Q: What does DD-r2SCAN give for a Ga_As center in GaAs (gallium monoarsenide) (lowest-energy configuration for each charge state) (remark: the spin is unsure)?
A: The minimum principal component of the elastic dipole tensor for q = 0 (positive = expansive) is -2.9 eV, the intermediate eigenvalue of the elastic dipole tensor in charge state 0 (positive for lattice expansion) is 6.4 eV and the largest principal value of the elastic dipole tensor in charge state 0 (positive for lattice expansion) is 6.4 eV.